Calculated properties

Task: estimate the PBEsol+U result for MgVPO6 (space group Cm) (remark: doubtful: it includes the strain energy of another functional's geometry).
Answer: E_mix (ref. MgV2O6 and MgP2O6, both C2/m) 12.31 meV per atom